First-principles data

[r²SCAN+rVV10] GaBaLiSb2 in I-4m2: in-plane (ab) electron effective mass = 0.17 m_0, electron effective mass along the c axis = 0.031 m_0
[r²SCAN+U+rVV10] Co2TlCsBr8 in P-1: electron effective mass at 14° from the b axis = 13 m_0, electron m* at 24° relative to [10−1] = 27 m_0, electron m* at 8° relative to [1−11] = 43 m_0
[r²SCAN] Ba8PtSi2O14 in C2/m: electron effective mass along the c axis = 1.8 m_0, m_e* (⊥ bc) = 16 m_0
[r²SCAN] RhNaF5 in C2/c: electron effective mass along a = 11 m_0, electron mass parallel to the b-axis = 19 m_0
[r²SCAN+rVV10] C12H11ClO in Cc: m_n* at 13° to the bc-plane normal = 1.4 m_0, effective mass m_n* for electrons 13° away from the c axis = 2.8 m_0, electron mass parallel to the b-axis = 7.7 m_0
[r²SCAN+rVV10] PuCuCsSe3 in Cmcm: electron effective mass along a = 4.2 m_0, electron effective mass along the c axis = 15 m_0
[r²SCAN] HoSO4F in Pnma: electron effective mass along the c axis = 0.95 m_0, electron effective mass along a = 1.3 m_0, electron mass parallel to the b-axis = 2.6 m_0
[r²SCAN] Y6Sr2BaO12 in P-6: in-plane (ab) electron effective mass = 5.8 m_0, electron effective mass along the c axis = 0.29 m_0
[r²SCAN+rVV10] C38H22Br2N2O6Zn in P-1: electron mass parallel to the b-axis = 1.7 m_0, m_e* (⊥ bc) = 24 m_0, effective mass m_n* for electrons 15° away from the c axis = 43 m_0
[r²SCAN+U] RbMnP3O9 in Pnma: electron mass parallel to the b-axis = 0.53 m_0, electron effective mass along the c axis = 0.54 m_0, electron effective mass along a = 0.57 m_0
[r²SCAN+rVV10] TiK3S3 in C2/m: electron m* at 7° relative to [101] = 0.92 m_0, electron mass parallel to the b-axis = 1.5 m_0, electron effective mass along [10−1] = 4.0 m_0
[r²SCAN+U] UCsI6 in R-3: in-plane (ab) electron effective mass = 6.8 m_0, electron effective mass along the c axis = 4.7 m_0
[r²SCAN+U] MnCo4Ba5O14 in P21: electron mass parallel to the b-axis = 5.7 m_0, electron effective mass along a = 6.8 m_0
[r²SCAN] Ba2Cu3F12 in P-1: electron m* at 2° relative to [11−1] = 0.52 m_0, electron m* at 19° relative to [1−11] = 16 m_0
[r²SCAN] BiYGeO5 in Pbca: electron effective mass along the c axis = 0.53 m_0, electron mass parallel to the b-axis = 0.59 m_0, electron effective mass along a = 0.61 m_0
[r²SCAN] Nb3MgBi6O18 in P1: effective mass of electrons at an angle of 20° to the crystallographic a axis = 2.2 m_0, electron effective mass at 20° from the b axis = 13 m_0